Simulation summary

compound & symmetry & system & method & remark & result \\
\hline
a-In-Ga-O (cation ratio In:Ga = 2:1) & - & O atom (neighbours Ga at 1.92 Å (which has 5 O), In at 2.12 Å (6 O), In at 2.17 Å (5 O)), pristine, quenched model 7, 1 eV broadening, energies calibrated against the measured ZnO peak & r2SCAN with half a core hole & not checked against measurements; a learned potential made the glass & O K-edge XAS peak cross-section (1st of 4 peaks) 1.08 Mb; σ$_{peak}$ (O K-edge, 2nd of 4 peaks) 0.79 Mb; oxygen K-edge X-ray absorption cross section at peak 3 of 4 1.08 Mb; oxygen K-edge X-ray absorption cross section at peak 4 of 4 0.47 Mb \\
InAl3As4 & P-43m & C on As's site, an ordered alloy & HSE06 & - & C–Al nearest-neighbour bond length for charge -1 2.01 angstrom; displacement of C from the lattice site in charge state -1 0.03 angstrom \\
bare α-Al2O3(0001) & - & surface Al atom (bonded to 3 O, and to N of the adsorbate; 0.3 Å above the adsorbate-free surface's top heavy atom) beside intact adsorbed MeNH2, coverage 0.73 per nm² & r2SCAN ΔSCF on r2SCAN+rVV10 geometries & its calibration, in a metal, may not carry over & Al 2p3/2 binding energy (referenced to the vacuum level of the adsorbate-free surface, calibrated to one measured line) 78.29 eV \\
aqueous-phase scission of the silicon–oxygen bond in SiF$_3$-OSi(OH)$_3$ (a molecular model for SiO$_2$) by the F⁻ ion & - & cluster-continuum, 1 added explicit waters, etchant at 1 M, addition–elimination via an adduct & ωB97M-V/C-PCM//B3LYP-D4 & this method missed its lab check; with so few waters the separated reactants lie too high, so the etchant seems too reactive & relative free energy of the product complex (PC) at 25 °C, with the sum of the isolated reactants set to zero -70.0 kJ/mol \\
zinc-blende GaAs & F-43m & Be on Ga's site next to a vacancy of As, charge +1, spin 1/2, about Cs symmetry, nucleus: Be with 3 As at 2.20 to 2.21 Å, part of the defect, 4.4 Å from the atom with the most spin & r2SCAN on HSE06 geometries & this charge is never the stable one & A$_{iso}$(⁹Be) -1.19 MHz; ⁹Be anisotropic hyperfine parameter b (A∥ = a + 2b) -0.21 MHz; ⁹Be quadrupole coupling constant 1.64 MHz; site spin magnetisation (Voronoi-cell integration) 0.031 electrons \\
O-vacancy defect close to the Al$_2$O$_3$-on-InP(001) interface (InP termination: In) & - & 0.7 Å into the amorphous Al2O3 from interface 2, the lower cation-terminated (001) face of InP against Al2O3, at a site bonded to 2 Al + 1 In & HSE06 & one site in one model; a lower structure may be missing; this method missed its lab check; includes rebonding & mass-weighted atomic displacement on charge capture or emission, ΔQ (+2/0) 14.3 amu^½ Å \\
amorphous oxide with a metal composition of In:Ga:Zn = 2:3:1 & - & H atom (of a hydroxyl; nearest O at 0.990 and 1.67 Å; its O has Ga at 1.89 Å (which has 5 O), In at 2.10 Å (6 O), Zn at 2.27 Å (5 O)) at interstitial H (charge +1; as a hydroxyl; nearest metals Ga at 2.4 Å, Ga at 2.5 Å, Ga at 2.6 Å, In at 2.8 Å and Zn at 2.8 Å) & r2SCAN & such values missed their lab check, which had only other elements; a learned potential made the glass & C_Q (e²qQ/h) of ²H 0.210 MHz; electric field gradient asymmetry parameter 0.04 \\
gaseous NbS & - & name: niobium monosulfide & G0W0@ωB97X-D3(BJ)//ωB97X-D3(BJ) & not checked against measurements & negative of the energy of occupied level 7 relative to vacuum, counted from the highest, degenerate levels grouped 38.5 eV \\
baddeleyite (ZrO$_2$) & - & Os on the Zr site (OsZr), charge -3, spin 1/2, about C1 symmetry, nucleus: O with 1 Os at 2.08 Å and 3 Zr at 2.11 to 2.23 Å, 2.08 Å from the atom with the most spin & r2SCAN on HSE06 geometries & this charge is never the stable one & electric quadrupole interaction constant eQV_zz/h of O-17 -3.14 MHz; site spin magnetisation (Voronoi-cell integration) 0.013 electrons \\
first transition state in the aqueous cleavage of the Ge-Si bond of GeH2-Si on an edge of a ten-atom cage cut from silicon and capped with H, as on a (100) face, with Si elsewhere (a cluster model of SiGe) by F⁻ & - & 3 further explicit waters, etchant at 1 mol/L, direct path with no adduct; at this point: Ge-F forms, Ge-O forms and Ge-Si breaks & B3LYP-D4/C-PCM & - & Ge–Si(leaving group) distance 4.143 angstrom; abs(ν$_{imag}$) 55 cm⁻¹ \\
otherwise bare GaN(11-20) & - & reaction H2O(g) + C2H5* → OH* + C2H6(g) (exchange with a surface group; the molecule's H atom bonds to the surface group's C atom, and the rest of the molecule stays on the surface) at a surface Ga atom, N-H at a neighbouring site, 1.14 nm² periodic surface cell & ωB97M-V//r2SCAN+rVV10 & not checked against measurements & activation barrier from the adsorbed state 1.52 eV; transition state energy with respect to the isolated reactants 0.03 eV; reverse barrier from the adsorbed products 0.68 eV \\
c-Si & - & Mn-Au pair (Mn$_{\mathrm{i}}$–Au$_{\mathrm{Si}}$), charge -1, spin 5/2, about C3v symmetry, nucleus: Si with 3 Si at 2.33 to 2.39 Å, 1 Au at 2.43 Å and 1 Mn at 2.76 Å, 2.76 Å from the atom with the most spin, mean of 3 alike & HSE06 & sensitive to the k-mesh; rough, as it's sensitive to the k-mesh; the isotropic part lacks core polarization & isotropic hyperfine interaction with the ²⁹Si nucleus -6.30 MHz; ²⁹Si anisotropic hyperfine parameter b (with A∥ = a + 2b) -1.24 MHz \\
MgZnO$_2$:Hf (space group Pmc2₁) with Hf substituting 6.25% of Zn, [Hf_Zn] = 1.3×10²¹ cm⁻³ & - & neutral dopants arranged periodically in an ordered alloy, fixed undoped r2SCAN cell, without spin-orbit interaction & HSE06 on r2SCAN geometries & not checked against measurements & host-core-aligned shift of the valence band maximum (VBM) with doping -0.071 eV; spectral weight retained by the valence band edge 82 %; hafnium character of the valence band edge 0.1 % \\
V$_2$N & P-31m, No. 162 & Ag diffusing by the vacancy mechanism, on the V sublattice, in a pair with one V vacancy & PBEsol on r2SCAN geometries & not checked against measurements & binding energy of the solute–vacancy pair (positive values mean binding) 0.53 eV \\
Mo(NH$_3$)(CO)$_4$* decomposition to Mo(NH$_2$)(CO)$_4$* + H* over Mo/N-terminated β-Mo$_2$N(001) & - & - & r2SCAN+rVV10//rev-vdW-DF2 & this method puts whole depositions too far uphill; a ligand is bound by another atom than usual & reaction energy for separately adsorbed reactants and products -0.60 eV \\
4H-SiC(0001), with one H on each top Si atom & - & etch step (*C)3Si• + BCl3(g) → (*C)3SiCl + BCl2(g) (the dangling bond taking Cl from BCl3), 0.98 nm² cell & transition-state theory on HSE06-D3(BJ)//r2SCAN+rVV10 & this method missed its lab check on barriers; on the hexagonally stacked one of this polytype's two terraces; semilocal DFT tends to lower or remove radicals' barriers & base-10 logarithm of the reaction rate in s⁻¹ per unoccupied site, starting from the gaseous reactant at 1 Torr and 25 °C -1.8; base-10 logarithm of the reaction rate in s⁻¹ per unoccupied site, starting from the gaseous reactant at 1 Torr and 250 °C -0.1; base-10 logarithm of the reaction rate in s⁻¹ per unoccupied site, starting from the gaseous reactant at 1 Torr and 600 °C 0.9; log10(k/s⁻¹) for barrier crossing from the adsorbed state at 25 °C 2.8; log10(k/s⁻¹) for barrier crossing from the adsorbed state at 250 °C 6.9; log10(k/s⁻¹) for barrier crossing from the adsorbed state at 600 °C 9.1 \\
reaction Ru(PhEt)(chd)(g) + 37/2 O2(g) → Ru(s) + 14 CO2(g) + 9 H2O(g) & - & PhEt: ethylbenzene, chd: 1,3-cyclohexadiene & r2SCAN+rVV10//rev-vdW-DF2 & this method missed its lab check, putting depositions too far uphill & ΔE$_{elec}$ of reaction -76.04 eV; thermodynamic driving force as ΔG of reaction at 200 °C, each gas at 1 bar -77.75 eV; thermodynamic driving force as ΔG of reaction at 300 °C, each gas at 1 bar -78.20 eV; thermodynamic driving force as ΔG of reaction at 400 °C, each gas at 1 bar -78.66 eV \\
splitting of (CH3)2NNH2* into N(CH3)2* and NH2* on the (110) face of molybdenum with preadsorbed chlorine at 8.0 × 10¹⁴ cm⁻² & - & 1.12 nm² cell & r2SCAN+rVV10//rev-vdW-DF2 & the same calculation in rev-vdW-DF2 missed its lab check on clean surfaces' barriers; the layer rearranges into a higher form than its reference, and a lower one may exist; the barrier may be too high, as the path starts above the reactants' lowest state & intrinsic activation energy of the surface step, from the adsorbed reactant 0.78 eV \\
hydroxylated hexagonal La2O3(0001), with 10.0 OH per nm² & - & reaction O-Zr(NEtMe)3* + H2O → O-Zr(NEtMe)2(OH)* + HNEtMe (co-reactant's ligand exchange; following O-H* + Zr(NEtMe)4 → O-Zr(NEtMe)3* + HNEtMe; the grafted Zr is bonded to one O and one OH of the surface), 1.20 nm² cell & r2SCAN+rVV10 & this method missed its lab check on barriers; a higher saddle may lie on the way; the barrier may be largely the molecule's release from another site; the saddle covers only a later part of the step; the saddle covers only part of the step & reverse barrier from the adsorbed products 0.70 eV \\
regular Si atom (as a self-trapping site) near the interface of HfO2/nitrided SiO2 on Si(001) & - & 1.2 Å into the amorphous SiO2 from interface 2, the first interface of SiO2 with HfO2, at a site bonded to 4 O & r2SCAN & one site in one model; shallow levels aren't counted & stable charge state throughout the Si band gap 0.00 e \\
the reaction CH3CH2CHC* → CH3CHCHC* + H* on Pt(111) & - & - & RPBE//rev-vdW-DF2 & not checked against measurements & reaction energy for separately adsorbed reactants and products 0.34 eV \\
SnS-type PbGeTe$_2$ monolayer with upper Ge–Te and lower Pb–Te sublayers, uncharged 180° domain wall & - & wall started between rows of atoms, periodic cell of 10 unit cells holding two walls & LDA & not checked against measurements; the wall may be at a saddle, and functionals differ widely & DW energy E$_{DW}$ (negative if the striped state is preferred) 26.32 meV/Å; maximum-slope wall width between rows 7.2 angstrom; polar displacement ratio u$_{max}$/u$_0$ (peak between walls over uniform layer) 0.99 \\
Pbcn-phase Hf$_{0.75}$Zr$_{0.25}$O$_2$ with Ga substituting 6.25% of the cations, compensated by O vacancies at 1.56% of O sites & - & no applied stress, one SQS realization with cell contents Hf$_{23}$Zr$_7$Ga$_2$O$_{63}$ & r2SCAN+rVV10 & not checked against measurements & theoretical VBM–CBM gap (counting any defect levels) 4.13 eV \\
manganese substituting for aluminum at the coincidence interface of NiAl(110) with N-terminated wurtzite-type AlN(000-1) & - & area per solute 0.93 nm², supercell with 8:11 surface cells, rotation angle 12.4°, in-plane strains in AlN of 3.7% and -2.7% & r2SCAN & this method missed its lab check; an idealized interface, with no sites tried inside the AlN; the conductor would break within itself first & Rice-Wang change in work of separation per solute atom, solute on the NiAl fracture surface (negative if embrittling) -0.06 eV; shift in the work of separation per unit interface area due to segregation, for cleavage leaving the solute on NiAl -0.01 J m-2 \\
wurtzite ZnO & P63mc & Sc on Zn's site, in its lowest form at each charge & HSE06 & not checked against measurements & charge-state +1 relaxation volume, Fermi level pinned to the valence band edge 5.9 Å3; relaxation volume in charge state +1 with the Fermi level at the conduction band minimum 8.5 Å3; slope of defect formation energy vs. (001) biaxial tensile strain, charge state +1, Fermi level at VBM -89 meV/%; first derivative of the defect formation energy with respect to tensile strain, [100] uniaxial stress, q = +1, Fermi level pinned at the top of the valence band -25 meV/% \\
reaction Co(iPr-amd)2* → Co(CH3CH(CH3)NC(CH3)NC(CH3)CH3)(iPr-amd)* + H* on Co/Si-terminated CoSi(100) precovered with 20.5 Co per nm² & - & 1.56 nm² cell, iPr-amd: N,N'-diisopropylacetamidinate & harmonic transition-state theory on optB88-vdW//rev-vdW-DF2 & the same calculation in rev-vdW-DF2 missed its lab check on clean surfaces' barriers; may be too fast, as any rise to the separated fragments isn't counted & decadic logarithm of the forward rate coefficient in s⁻¹ at 200 °C 5.2; decadic logarithm of the forward rate coefficient in s⁻¹ at 300 °C 6.5; decadic logarithm of the forward rate coefficient in s⁻¹ at 400 °C 7.5; log10 of the reactive sticking coefficient at 300 °C 0.0 \\
V_O near the a-La$_2$O$_3$/a-HfO$_2$ interface & - & z = 0.5 Å into a-HfO$_2$ (z = 0 at interface 1), bonding neighbors: 2 Hf, 2 La, E$_F$ = 0 at the a-La$_2$O$_3$ VBM, O$_2$ molecules as chemical potential reference & r2SCAN & one site in one model; a lower structure may be missing; not checked against measurements & formation energy of the +2 charge state 0.75 eV \\
MoTe$_2$ (2H polytype, P63/mmc) containing 2.6×10²⁰ Br atoms per cm³ on 1% of its Te lattice sites & - & bulk layered material, dopants in the neutral charge state, periodically repeated, pristine-host r2SCAN+rVV10 cell, Cs (m) point symmetry at the dopant site, without SOC & LAK on r2SCAN+rVV10 geometries & not checked against measurements; another form is close in energy, and other methods may prefer it & total spin moment per impurity 1 μ_B; spin magnetic moment at the Br site 0.02 μ_B; magnetic moment μ$_{NN}$ on the neighbors of Br 1.41 μ_B \\
H interstitial defect near the SiO$_2$–GaN(1-100) interface & - & depth of 3.3 Å in amorphous SiO$_2$ from interface 1, 1 O neighbor(s) in charge state +1, 1 Si neighbor(s) in charge state -1 & HISS & one site in one model; its depth differs with its charge; the same calculation in HSE06 missed its lab check & U_eff (q = 0) -3.07 eV \\
amorphous oxide with a metal composition of In:Ga:Zn = 3:2:1 & - & O atom (bonded to 1 In, 1 Ga and 1 Zn; 3.50 Å from the defect) at an O vacancy (charge 0; the missing O was bonded to 1 In, 2 Ga and 1 Zn; nearest metals In at 1.6 Å, Ga at 1.6 Å, Ga at 2.7 Å, Zn at 3.1 Å and Ga at 3.2 Å) & HSE06 on r2SCAN geometries & such values missed their lab check; a learned potential made the glass; the structure isn't a minimum in HSE06; the sign means little, as η is near 1 & NQCC C_Q for ¹⁷O 4.52 MHz \\
HfZrO4 & Pc & Al on Hf's site next to Ti on Hf's site, polar orthorhombic phase, Hf and Zr in alternate (001) planes, charge 0, spin 1/2, about C1 symmetry, nucleus: Ti with 7 O at 1.84 to 2.71 Å, part of the defect, 2.71 Å from the atom with the most spin & r2SCAN on HSE06 geometries & not checked against measurements; a lower, rearranged state exists & C$_Q$(⁴⁷Ti) 46.7 MHz \\
monoclinic HfO$_2$ & P2$_1$/c, No. 14 & Li-Sr pair (Li$_{\mathrm{i}}$–Sr$_{\mathrm{Hf}}$), net magnetization 1 μB (q = 0), 0 μB (q = -1), metastable geometry for q = -1 & HISS & one charge is never the lowest (negative U); this method missed its lab check & acceptor level (0/-1) above E$_v$ 1.41 eV; acceptor level (0/-1) below E$_c$ 5.16 eV \\